* OH-terminated α-cristobalite SiO2(101) with 4.9 single Si-OH groups per nm², band of the rock of CH3 bonded to N (mixed with the antisymmetric deformation of CH3 bonded to N; the highest in wavenumber of 3 such; 3 modes per cell) at the reacting site after the step B-O-H* + Hf(NMe2)4 → B-O-Hf(NMe2)3* + HNMe2 (earlier: BCl3 binds at O-H and loses Cl as HCl, then H2O replaces the grafted group's Cl with OH, releasing HCl (twice)), cell area 1.6 nm²: rev-vdW-DF2 (remark: such values missed their lab check in r2SCAN+rVV10; the product may have lower forms) mean harmonic wavenumber weighted by IR intensity 1236 cm⁻¹